Simulation summary

MgPbSnTe3 (P3m1) was studied in MACE-MPA-0 (machine-learned potential) (remark: without LO-TO splitting), where its highest zone-center phonon frequency equals 199 cm-1. Within HSE06, trigonal GaIn$_7$Sb$_5$As$_3$ (P3m1) is found to have a computed band gap of 0.0 eV. Within r²SCAN, Ru4Co5 (I4/mmm) is found to have a density of states within about 0.2 eV of the Fermi level of 0.872 states/eV per atom, a spin polarisation near the Fermi level of -18.96 %, a shear modulus (Hill average) of 114.0 GPa, a Young's modulus (Hill average) of 292.7 GPa, an elastic constant C11 of 420.7 GPa and an elastic constant C12 of 73.56 GPa. Within PBEsol, tetragonal Sn$_2$PbCaO$_6$ (P4/mmm) is found to have a formation energy of -1.8 eV/atom. Within HISS, Ni3Pd3AgBi (Amm2) (no spin) (remark: doubtful: it includes the strain energy of another functional's geometry) is found to have an energy relative to the ferromagnetic start of 842.5 meV per Ni atom. Within PBEsol, triclinic TeSe$_3$O (P1) is found to have a computed smallest direct gap of 1.194 eV. Within PBEsol, rhombohedral SnIn$_2$FeO$_6$ (R-3) (AFM, alternating (10-11) planes) is found to have a density of 6.718 g/cm³ and a mean distance to the nearest neighbour of 2.093 Å. Ta4VCo5 (P4/mmm) was studied in PBEsol, where its volume equals 13 Å³/atom.